DFT (r2SCAN) run on C9Zr10 (No. 15) finished: magnetic moment per atom = 0.00 μ_B/atom
r²SCANh run on double perovskite CuLa2O6Rh finished: magnetic moment per atom = 0.20 μ_B/atom